Computed values

DFT-PBEsol run on Ni2AuSn, film, in (110) orientation,, ~9 Å thick finished: lattice constant a = 4.315 Å, lattice constant b = 6.102 Å, mean distance to the nearest neighbour = 2.592 Å, height between the outermost atoms = 6.981 Å